DFT results

hexagonal NiFe9 in P-6m2 by EAM (force field) -> shear modulus (Hill average) 28.51 GPa, Young's modulus (Hill average) 78.76 GPa, elastic constant C11 156.2 GPa, elastic constant C12 128.3 GPa, elastic constant C13 51.96 GPa, elastic constant C33 218.1 GPa
Zn2SSe in P-4m2 by GGA-PBEsol -> shear modulus (Hill average) 31.50 GPa, Young's modulus (Hill average) 82.40 GPa, energy relative to the Cm structure 2.88 meV/atom
CoPtNi in P3m1 by MACE-MPA-0 (machine-learned potential) -> shear modulus (Hill average) 99.32 GPa, Young's modulus (Hill average) 258.4 GPa, elastic constant C11 386.7 GPa, elastic constant C12 163.3 GPa, elastic constant C13 127.1 GPa, elastic constant C33 346.2 GPa
zinc-blende CdS in F-43m by GGA-PBEsol -> shear modulus (Hill average) 17.54 GPa, Young's modulus (Hill average) 48.03 GPa, elastic constant C11 74.09 GPa, elastic constant C12 54.82 GPa, elastic constant C44 26.18 GPa [expt.: CdS (hexagonal, P63mc): shear modulus = 15 GPa (polycrystal, 293 K), Young's modulus = 42 GPa (polycrystal, 293 K)]
rock-salt YAs by MACE-MPA-0 (machine-learned potential) -> shear modulus (Hill average) 50.06 GPa, Young's modulus (Hill average) 123.2 GPa, elastic constant C11 171.2 GPa, elastic constant C12 28.74 GPa, elastic constant C44 39.40 GPa
hexagonal In2GaAlO6 in P-6m2 by MACE-MPA-0+D3(BJ) (machine-learned potential) -> shear modulus (Hill average) 78.78 GPa, Young's modulus (Hill average) 205.6 GPa, elastic constant C11 262.9 GPa, elastic constant C12 144.2 GPa, elastic constant C13 120.7 GPa, elastic constant C33 283.7 GPa
tetragonal BaCaBi in I4/mmm by SevenNet-0 (machine-learned potential) -> shear modulus (Hill average) 7.97 GPa, Young's modulus (Hill average) 20.83 GPa, elastic constant C11 22.10 GPa, elastic constant C12 9.99 GPa, elastic constant C13 14.71 GPa, elastic constant C33 55.24 GPa
monoclinic In3Li5O4 in C2/m by MACE-MPA-0 (machine-learned potential) -> shear modulus (Hill average) 15.69 GPa, Young's modulus (Hill average) 40.30 GPa
tetragonal LuZnTlC2 in P-4m2 by SevenNet-0 (machine-learned potential) -> shear modulus (Hill average) 34.04 GPa, Young's modulus (Hill average) 89.75 GPa, elastic constant C11 140.0 GPa, elastic constant C12 75.92 GPa, elastic constant C13 49.74 GPa, elastic constant C33 118.7 GPa
rhombohedral SbScSe2Te in R3m by PET-OMAD-S+D3(BJ) (machine-learned potential) -> shear modulus (Hill average) 31.60 GPa, Young's modulus (Hill average) 78.59 GPa, elastic constant C11 86.71 GPa, elastic constant C12 23.89 GPa, elastic constant C13 37.50 GPa, elastic constant C33 90.32 GPa
trigonal Y3AlN4 in P3m1, fixed In3AlN4 cell by GGA-PBEsol -> shear modulus (Hill average) 22.09 GPa, Young's modulus (Hill average) 63.86 GPa, elastic constant C11 230.6 GPa, elastic constant C12 165.8 GPa, elastic constant C13 178.3 GPa
Sc2GaN3 in P3m1, on the lattice of In2GaN3 by MACE-MPA-0 (machine-learned potential) -> shear modulus (Hill average) 49.63 GPa, Young's modulus (Hill average) 126.4 GPa, elastic constant C11 174.2 GPa, elastic constant C12 64.69 GPa, elastic constant C13 55.51 GPa, elastic constant C33 143.8 GPa
monoclinic IrNi3Si4 in Pm by SevenNet-0 (machine-learned potential) -> shear modulus (Hill average) 42.66 GPa, Young's modulus (Hill average) 118.4 GPa, Poisson's ratio (Hill average) 0.387, longitudinal speed of sound in a polycrystal 5.451 km/s, transverse speed of sound in a polycrystal 2.337 km/s, elastic Debye temperature 336.4 K
Ga3NP2 in P3m1 by GGA-PBEsol (remark: doubtful) -> shear modulus (Hill average) 52.43 GPa, Young's modulus (Hill average) 133.7 GPa, elastic constant C11 167.0 GPa, elastic constant C12 64.05 GPa, elastic constant C13 54.37 GPa, elastic constant C33 213.2 GPa
trigonal HfZr2N3 in P-3m1 by PET-OMat-S (machine-learned potential) -> shear modulus (Hill average) 141.1 GPa, Young's modulus (Hill average) 352.5 GPa, elastic constant C11 447.8 GPa, elastic constant C12 140.4 GPa, elastic constant C13 112.7 GPa, elastic constant C33 479.1 GPa
CuAgBr2 in R3m by SevenNet-l3i5 (machine-learned potential) -> shear modulus (Hill average) 5.58 GPa, Young's modulus (Hill average) 15.79 GPa, elastic constant C11 38.88 GPa, elastic constant C12 25.61 GPa, elastic constant C13 25.44 GPa, elastic constant C33 52.74 GPa
cubic SrSnO3 in Pm-3m, fixed SrRuO3 cell by MACE-MPA-0 (machine-learned potential) -> shear modulus (Hill average) 112.6 GPa, Young's modulus (Hill average) 289.9 GPa, elastic constant C11 431.1 GPa, elastic constant C12 125.2 GPa, elastic constant C44 91.54 GPa, Poisson's ratio (Hill average) 0.287
hexagonal InScY4N6 in P-6m2 by MACE-MPA-0 (machine-learned potential) -> shear modulus (Hill average) 53.16 GPa, Young's modulus (Hill average) 138.1 GPa
orthorhombic Pb2InNbO6 in Amm2 by MACE-MPA-0 (machine-learned potential) -> shear modulus (Hill average) 31.25 GPa, Young's modulus (Hill average) 83.12 GPa
monoclinic Sb4S3Te3 in C2/m by MACE-MPA-0+D3(BJ) (machine-learned potential) -> shear modulus (Hill average) 11.78 GPa, Young's modulus (Hill average) 31.03 GPa, Poisson's ratio (Hill average) 0.317, longitudinal speed of sound in a polycrystal 2.802 km/s, transverse speed of sound in a polycrystal 1.450 km/s, elastic Debye temperature 158.0 K
tetragonal Mo2Co in I4/mcm by SevenNet-0 (machine-learned potential) -> shear modulus (Hill average) 37.04 GPa, Young's modulus (Hill average) 105.5 GPa, elastic constant C11 308.8 GPa, elastic constant C12 230.8 GPa, elastic constant C13 186.6 GPa, elastic constant C33 267.0 GPa
monoclinic Ta3Te4 in C2/m by PET-OMat-S (machine-learned potential) -> shear modulus (Hill average) 44.53 GPa, Young's modulus (Hill average) 111.4 GPa
orthorhombic CoPd3Fe2 in Amm2 by EAM (force field) -> shear modulus (Hill average) 46.78 GPa, Young's modulus (Hill average) 128.4 GPa, Poisson's ratio (Hill average) 0.372, longitudinal speed of sound in a polycrystal 4.742 km/s, transverse speed of sound in a polycrystal 2.140 km/s, elastic Debye temperature 303.5 K
cubic Si5Ge3 in P-43m by r2SCAN meta-GGA -> shear modulus (Hill average) 65.01 GPa, Young's modulus (Hill average) 156.4 GPa, elastic constant C11 153.7 GPa, elastic constant C12 54.61 GPa, elastic constant C44 78.01 GPa
half-Heusler HfPtGe in F-43m by PET-OMat-S (machine-learned potential) -> shear modulus (Hill average) 57.34 GPa, Young's modulus (Hill average) 152.5 GPa, elastic constant C11 204.0 GPa, elastic constant C12 121.9 GPa, elastic constant C44 71.70 GPa, Poisson's ratio (Hill average) 0.330
tetragonal PbCrO2 in P4/mmm by PET-OMat-S (machine-learned potential) -> shear modulus (Hill average) 40.22 GPa, Young's modulus (Hill average) 107.3 GPa, highest zone-centre vibration of the computed cell 594.1 cm⁻¹, Poisson's ratio (Hill average) 0.335
orthorhombic Pd3Nb2S8 in Pbam by PET-OMat-S+D3(BJ) (machine-learned potential) -> shear modulus (Hill average) 23.98 GPa, Young's modulus (Hill average) 59.31 GPa, Poisson's ratio (Hill average) 0.237, longitudinal speed of sound in a polycrystal 3.704 km/s, transverse speed of sound in a polycrystal 2.175 km/s, elastic Debye temperature 268.1 K
tetragonal Mg5S4Te in I-4m2 by PET-MAD-S 1.6 (machine-learned potential) -> shear modulus (Hill average) 20.28 GPa, Young's modulus (Hill average) 53.95 GPa, elastic constant C11 86.54 GPa, elastic constant C12 27.87 GPa, elastic constant C13 45.61 GPa, elastic constant C33 64.92 GPa
cubic Mo3Ag in Pm-3m by PET-OMat-S (machine-learned potential) -> shear modulus (Hill average) 82.81 GPa, Young's modulus (Hill average) 218.8 GPa, elastic constant C11 250.7 GPa, elastic constant C12 179.9 GPa, elastic constant C44 144.5 GPa, Poisson's ratio (Hill average) 0.321
Ge4WSiO8 in P2/m by PET-MAD-S 1.6 (machine-learned potential) -> shear modulus (Hill average) 34.96 GPa, Young's modulus (Hill average) 92.12 GPa
monoclinic HfNbRu2O8 in C2/m by MACE-MPA-0 (machine-learned potential) -> shear modulus (Hill average) 65.32 GPa, Young's modulus (Hill average) 176.7 GPa
monoclinic ZrTaSe2Te2 in P2/m by SevenNet-l3i5 (machine-learned potential) (remark: doubtful: it relaxed to a cell whose proportions differ from the given one's by over 8%) -> shear modulus (Hill average) 8.91 GPa, Young's modulus (Hill average) 21.02 GPa